DFT results

According to r2SCAN, fully quasi-harmonic, Sc2CuHg [Fm-3m, cubic] has a mean linear thermal expansion coefficient at room temperature within the full quasi-harmonic approximation (r2SCAN) of 14.7 10⁻⁶/K.
At the r2SCAN+rVV10 level, Li2BeF4 [Fd-3m, cubic] shows a mean linear thermal expansion coefficient at room temperature within the full quasi-harmonic approximation (r2SCAN) of 24.4 10⁻⁶/K and a degree of cancellation of the positive thermal expansivity contribution by negative-γ phonon modes at room temperature (r2SCAN meta-GGA) of 0.0 %.
According to r2SCAN, fully quasi-harmonic, BeSiO3 [Aem2, orthorhombic] has a mean linear thermal expansion coefficient at room temperature within the full quasi-harmonic approximation (r2SCAN) of 3.3 10⁻⁶/K.
According to r²SCAN, ScPdAs [P-62m, hexagonal] has a mean linear thermal expansion coefficient at room temperature within the full quasi-harmonic approximation (r2SCAN) of 14.7 10⁻⁶/K and a degree of cancellation of the positive thermal expansivity contribution by negative-γ phonon modes at room temperature (r2SCAN meta-GGA) of 0.0 %.
According to r2SCAN+rVV10, fully quasi-harmonic, LiBa3Rh [P63/mmc, hexagonal] has a mean linear thermal expansion coefficient at room temperature within the full quasi-harmonic approximation (r2SCAN) of 28.8 10⁻⁶/K.
At the r²SCAN level, SrPt3Al2 [P6/mmm, hexagonal] shows a mean linear thermal expansion coefficient at room temperature within the full quasi-harmonic approximation (r2SCAN) of 10.8 10⁻⁶/K and a degree of cancellation of the positive thermal expansivity contribution by negative-γ phonon modes at room temperature (r2SCAN meta-GGA) of 0.0 %.
At the r2SCAN, fully quasi-harmonic level, ScBC [P63/mmc, hexagonal] shows a mean linear thermal expansion coefficient at room temperature within the full quasi-harmonic approximation (r2SCAN) of 6.0 10⁻⁶/K.